DFT results

Crystal & Symmetry & System & Functional & Net moment [μB per atom] \\
\hline
CrAu$_5$ & Cmmm, No. 65 & biaxially strained by -0.75% in the (001) plane & r2SCAN+rVV10 & 0.00 \\